DFT results

When a neutral Si-on-Sn antisite defect in zinc-blende SiSn (supercell size: 32 atoms, chemical potential limit: Sn-rich) is calculated with PET-OMat-S (machine-learned potential), the E$_{form}$ is -0.29 eV.

We ran SevenNet-0+D3(BJ) (machine-learned potential) on a neutral B vacancy in cubic boron arsenide [F$\bar{4}$3m] (supercell size: 54 atoms, chemical potential limit: B-rich) and found that its E$_{form}$ is 0.72 eV.

We ran PET-OMat-S (machine-learned potential) on a neutral W vacancy (site 2 of 2) in MoW$_{3}$Si$_{8}$ [P2/m] (24 atoms per supercell, pure elements as reference) and found that its E$_{form}$ is 3.51 eV.

We ran MACE-MPA-0 (machine-learned potential) on a neutral Ti vacancy in WTiN [P3m1] (27 atoms per supercell, pure elements as reference) and found that its E$_{form}$ is 3.01 eV.

When a neutral Si vacancy (next to 2 Ge and 2 Si) in SiGe [Cm] (supercell size: 30 atoms, chemical potential limit: Ge-rich) is calculated with PBEsol, the E$_{form}$ is 3.05 eV.

We ran PBE on a neutral S vacancy in CdHgSTe [P3m1] (36-atom cell, from the pure elements) (remark: doubtful) and found that its E$_{form}$ is 1.86 eV.

When a neutral Ta vacancy in NbTaC$_{2}$ [R$\bar{3}$m] (28 atoms per supercell, pure elements as reference) is calculated with PBE (remark: doubtful: it includes the strain energy of another functional's geometry), the E$_{form}$ is 3.89 eV.

We ran PBE on a neutral W vacancy in tungsten mononitride [P6$_{3}$mc] (supercell size: 36 atoms, chemical potential limit: N-rich) and found that its E$_{form}$ is 1.64 eV.

When a neutral Sb vacancy in CuMgSb [I$\bar{4}$m2] (in-plane strain: -1.5% biaxial, plane: (001), cell size: 24 atoms, μ$_{i}$ = μ$_{i}$(pure element)) is calculated with MACE-MPA-0 (machine-learned potential), the E$_{form}$ is 2.34 eV.

We ran PBE+D3(BJ) on neutral interstitial Zr in Sn$_{3}$ZrS$_{3}$Se$_{5}$ [Pm] (24 atoms per supercell, pure elements as reference) and found that its E$_{form}$ is -2.76 eV.

We ran PBEsol on a neutral O interstitial in 1T-palladium ditelluride (supercell size: 27 atoms, chemical potential limit: Te-rich) and found that its E$_{form}$ is 0.07 eV.

When a neutral Sc vacancy (site 2 of 3) in YSc3Al2N6 [P3m1] (48-atom cell, from the pure elements) is calculated with r2SCAN, the E$_{form}$ is 9.96 eV.

When a neutral N vacancy in indium nitride (supercell size: 36 atoms, chemical potential limit: N-rich) is calculated with LDA, the E$_{form}$ is 1.96 eV.

We ran r2SCAN+D4 on a neutral Ga-on-Al antisite defect (site 2 of 3) in Al$_{3}$Ga$_{2}$InAs$_{2}$P$_{4}$ [P1] (36 atoms per supercell, pure elements as reference) (remark: doubtful: it includes the strain energy of another functional's geometry) and found that its E$_{form}$ is 0.40 eV.

When a neutral Se vacancy in Ga$_{2}$FeSe$_{4}$ [P$\bar{4}$2m] (28 atoms per supercell, pure elements as reference) is calculated with PET-OMat-S (machine-learned potential), the E$_{form}$ is 2.55 eV.

When a neutral C vacancy in NbTaC [C2/m] (in-plane strain: +1.5% biaxial, plane: (11$\bar{2}$0), cell size: 24 atoms, μ$_{i}$ = μ$_{i}$(pure element)) is calculated with PET-MAD-S 1.6 (machine-learned potential), the E$_{form}$ is 2.95 eV.

When a neutral Ag vacancy in delafossite silver aluminate [R$\bar{3}$m] (28 atoms per supercell, pure elements as reference) is calculated with r2SCAN, the E$_{form}$ is 1.47 eV.

When a neutral Ga monovacancy in In<sub>2</sub>GaAlP<sub>4</sub> [Pmm2] (32-atom cell, from the pure elements) is calculated with PBE, the E$_{form}$ is 4.45 eV.

We ran PBE on a neutral C-on-N antisite defect in Nb$_{3}$CN$_{2}$ [P$\bar{6}$m2] (24 atoms per supercell, pure elements as reference) (remark: doubtful: it includes the strain energy of another functional's geometry) and found that its E$_{form}$ is 2.06 eV.

When a neutral Ga-on-In antisite in InGaS2 [P63mc] (under +1.5% of biaxial strain in the (0001) plane, 32-atom cell, from the pure elements) is calculated with r2SCAN+D4 (remark: doubtful: it includes the strain energy of another functional's geometry), the E$_{form}$ is -0.17 eV.

When neutral interstitial Te in WSTe [P3m1] (36 atoms per supercell, pure elements as reference) is calculated with PET-OMAD-S (machine-learned potential) (remark: doubtful: it includes the strain energy of another functional's geometry), the E$_{form}$ is 2.74 eV.

When a neutral O interstitial in palladium (27 atoms per supercell, pure elements as reference) is calculated with PBEsol (remark: doubtful), the E$_{form}$ is 1.50 eV.

We ran SevenNet-l3i5 (machine-learned potential) on a neutral O vacancy in Sc$_{2}$CaCO$_{2}$ [I4/mmm] (30 atoms per supercell, pure elements as reference) and found that its E$_{form}$ is 6.70 eV.

When a neutral Hf vacancy in ZrHfCN [R3m] (28 atoms per supercell, pure elements as reference) is calculated with PBEsol (remark: doubtful: it includes the strain energy of another functional's geometry), the E$_{form}$ is 6.22 eV.